Computed values

Compound; Space group; Case; Method; AMSET hole mobility along the second-best axis at 300 K [cm²/Vs]; Fraction of hole scattering due to polar phonons in the pure crystal at 300 K [%]; Hole POP scattering rate at 300 K (undoped crystal) [per ps]; Hole mobility at p = 10¹⁹ cm⁻³ and 300 K (AMSET) [cm²/Vs]; Electrical conductivity σ computed with AMSET for 10¹⁹ cm⁻³ hole doping at 300 K [S/cm]; Maximum p-type power factor along the best axis at 300 K from AMSET [μW/(cm K²)]
orthorhombic Ta2Pd3Se8; Pbam, No. 55; temperature: 300, carriers: holes, doping: 19; r2SCAN meta-GGA; 21; 86; 36.7; 13; 20; 18.1
orthorhombic indium(II) sulfide; -; temperature: 300, carriers: holes, doping: 19; r2SCAN meta-GGA; 72; 95; 51.7; 87; 140; 15.0